First-principles data

monoclinic Pt$_{3}$RhTa$_{4}$ (C2/m, #12) by DFT-r2SCAN -> unscreened plasma energy of free electrons 6.39 eV, least unscreened plasma energy over polarisations 6.10 eV, lowest plasmon 14.24 eV, plasmonic quality −ε1/ε2 at 633 nm 0.01, sunlight absorbed by an opaque piece 37 %, daylight through a 10 nm film 15 %
TlGaCl4 (Pnma) by r2SCAN+rVV10 -> gap slope with pressure -67.9 meV/GPa, calculated gap slope with log volume 1.14 eV, calculated least direct gap slope with log volume 1.06 eV, hydrostatic bulk modulus 16.8 GPa
tetragonal Fe$_{4}$TiV$_{3}$ (P4/mmm, #123) by DFT-r2SCAN -> wavelength (dip in reflectance) 550 nm, reflectance (dip in reflectance) 46 %
monoclinic HfMg$_{3}$N$_{6}$Ti$_{2}$ (C2/m, #12) by r2SCAN + spin-orbit coupling -> valence spin splitting 0.00 meV, valence spin splitting coefficient α 0.00 eV Å, conduction spin splitting 0.00 meV, conduction spin splitting coefficient α 0.00 eV Å
hexagonal As$_{4}$Ru$_{6}$Sc (P$\bar{6}$m2, #187) by DFT-r2SCAN -> bulk modulus 222 GPa
Co3V(PO4)4 (Pm) by r2SCAN+U -> mean electron effective mass 9.60 electron masses
orthorhombic N$_{3}$NbTi$_{2}$ (Immm, #71) by DFT-r2SCAN -> bulk modulus 306 GPa
tetragonal F$_{2}$H$_{2}$MgRb$_{2}$ (I4/mmm, #139) by r2SCAN shifted to the HSE06 gap -> refractive index at 589 nm (across c) 1.61, refractive index at 589 nm (along c) 1.57
tetragonal Bi$_{4}$Pd$_{15}$Zn (P4/mmm, #123) by DFT-r2SCAN -> states at the Fermi level 0.44 per eV per atom
hexagonal In$_{3}$RhSn$_{2}$Sr$_{3}$ (P$\bar{6}$2m, #189) by DFT-r2SCAN -> volume 27.6 Å³ per atom
monoclinic O$_{6}$TlV$_{2}$ (C2/m, #12) by DFT-r2SCAN -> wavelength (dip in reflectance) 660 nm, reflectance (dip in reflectance) 14 %
rhombohedral Cr$_{3}$MgS$_{8}$V (R3m, #160) by DFT-r2SCAN -> shear modulus 31.5 GPa, Young's modulus 81.5 GPa, Poisson ratio 0.29, density 3.31 g/cm³, hydrostatic bulk modulus 65.8 GPa, universal anisotropy index 0.36